First-principles data

With transition-state theory on optB88-vdW//r2SCAN+rVV10, we obtain for the reaction Hacac → C5H7O2* + H* (by C-H scission; Hacac = acetylacetone (enol)) on clean W(110) (in-plane cell area 1.13 nm², pressure of the gas 10 Pa) (remark: r2SCAN+rVV10 missed its lab check on sticking probabilities) an Arrhenius activation energy of the reaction from the adsorbed state at 250 °C of 0.12 eV, a log10 of the first-order rate constant for reaction of the adsorbed species, in s⁻¹, at 250 °C of 12.0, a log10 of the back-reaction rate constant in s⁻¹ at 250 °C of 5.4 and a log10 of the reaction probability per impingement at T = 250 °C of 0.0. Calculations on the reaction PH2(tBu) → C4H10P* + H* (by P-H scission, with the H going to the surface's O; PH2(tBu) = (tert-butyl)phosphine) on amorphous HfO2 with 6.7 OH per nm² (1.19 nm² cell, gas at 10 Pa) with transition-state theory on r2SCAN+rVV10 (remark: this method missed its lab check on sticking probabilities; one patch of a glass that a learned potential made; other bonds change too) yield an Arrhenius activation energy of the reaction from the adsorbed state at 250 °C of 0.97 eV, a log10 of the prefactor of the reaction from the adsorbed state in s⁻¹ at 250 °C of 12.2, a log10 of the first-order rate constant for reaction of the adsorbed species, in s⁻¹, at 250 °C of 2.9, a log10 of the back-reaction rate constant in s⁻¹ at 250 °C of 12.0 and a log10 of the gross forward rate per site in s⁻¹ at 250 °C, not corrected for the reverse reaction of -1.1. Calculations on the reaction N-H* + HfCp2Cl2 → N-Hf(C5H5)2Cl* + HCl (HfCp2Cl2 = dichlorobis(cyclopentadienyl)hafnium) at a full inhibitor layer of acetylacetone (enol) (bound by Hacac + NH2* → C5H7O2* + NH3; 3.4 per nm²), less one molecule per cell, on amorphous Si3N4 with 4.3×10¹⁴ cm⁻² NH2 and 4.3×10¹⁴ cm⁻² NH (in-plane cell area 1.16 nm², pressure of the gas 10 Pa) with transition-state theory on ωB97M-V//r2SCAN+rVV10 (remark: not checked against measurements; from a constrained structure, not a true saddle; its edge-sharing tetrahedra may be unusually reactive; one patch of a glass that a learned potential made; the products lie above the transition state; the slab has a lower form; with estimated vibrations) yield an Arrhenius activation energy of the reaction from the adsorbed state at 250 °C of 2.59 eV, a log10 of the first-order rate constant for reaction of the adsorbed species, in s⁻¹, at 250 °C of -13.6 and a log10 of the reaction probability per impingement at T = 250 °C of -21.6. With transition-state theory on optB88-vdW//r2SCAN+rVV10, we obtain for the reaction [C4H9O3P]H* + RuO4 → [C4H9O3P]ORuO2(OH)* at a full inhibitor layer of butylphosphonic acid (bound by BuPO3H2 + OH* → PC4H10O3* + H2O; 3.4 per nm²), less one molecule per cell, on amorphous SiO2 with 4.1×10¹⁴ OH/cm² (in-plane cell area 1.45 nm², pressure of the gas 10 Pa) (remark: not checked against measurements; one patch of a glass that a learned potential made; the slab has a lower form; with estimated vibrations) an Arrhenius activation energy of the reaction from the adsorbed state at 250 °C of 1.03 eV, a log10 of the first-order rate constant for reaction of the adsorbed species, in s⁻¹, at 250 °C of 2.1, a log10 of the back-reaction rate constant in s⁻¹ at 250 °C of -1.9 and a log10 of the reaction probability per impingement at T = 250 °C of -6.9. Calculations on the reaction O-H* + RuCpEt(CO)2 → O-RuEt(CO)2* + CpH (RuCpEt(CO)2 = dicarbonyl(cyclopentadienyl)(ethyl)ruthenium) on TiN(111) + 1 ML O (next-layer N sites) + 1/3 ML H (on O) (in-plane cell area 0.93 nm², pressure of the gas 10 Pa) with transition-state theory on r2SCAN+rVV10 (remark: this method missed its lab check on sticking probabilities; from a constrained structure, not a true saddle; with estimated vibrations) yield an Arrhenius activation energy of the reaction from the adsorbed state at 250 °C of 1.62 eV, a log10 of the prefactor of the reaction from the adsorbed state in s⁻¹ at 250 °C of 11.7, a log10 of the first-order rate constant for reaction of the adsorbed species, in s⁻¹, at 250 °C of -4.0 and a log10 of the reaction probability per impingement at T = 250 °C of -14.1. Calculations on the reaction [C6H17N2Si]* + Ru(PhEt)(Et-chd) → [C6H17N2Si]Ru(PhEt)* + Et-chd (Ru(PhEt)(Et-chd) = (1-ethyl-1,4-cyclohexadiene)(ethylbenzene)ruthenium) at a full inhibitor layer of bis(dimethylamino)dimethylsilane (bound by SiMe2(NMe2)2 → SiC6H17N2* + ½ H2; 1.9 per nm²) on clean Ru(0001) (in-plane cell area 1.57 nm², pressure of the gas 10 Pa) with transition-state theory on optB88-vdW//r2SCAN+rVV10 (remark: not checked against measurements; from a constrained structure, not a true saddle; with estimated vibrations) yield an Arrhenius activation energy of the reaction from the adsorbed state at 250 °C of 2.78 eV, a log10 of the first-order rate constant for reaction of the adsorbed species, in s⁻¹, at 250 °C of -11.7, a log10 of the back-reaction rate constant in s⁻¹ at 250 °C of 2.0 and a log10 of the reaction probability per impingement at T = 250 °C of -22.5. Calculations on the reaction Ru(EtCp)2 → C14H17Ru* + H* (by C-H scission, and then H2O leaves to the gas; Ru(EtCp)2 = bis(ethylcyclopentadienyl)ruthenium) at a full inhibitor layer of acetylacetone (enol) (bound by Hacac + OH* → C5H7O2* + H2O; 2.8 per nm²), less one molecule per cell, on Cu2O(100) with bridging OH at an areal density of 5.6/nm², standing in for copper's native oxide (in-plane cell area 1.43 nm², pressure of the gas 10 Pa) with transition-state theory on optB88-vdW//r2SCAN+rVV10 (remark: not checked against measurements; with estimated vibrations) yield an Arrhenius activation energy of the reaction from the adsorbed state at 250 °C of 1.41 eV, a log10 of the first-order rate constant for reaction of the adsorbed species, in s⁻¹, at 250 °C of -0.1, a log10 of the back-reaction rate constant in s⁻¹ at 250 °C of 5.1 and a log10 of the reaction probability per impingement at T = 250 °C of -8.8.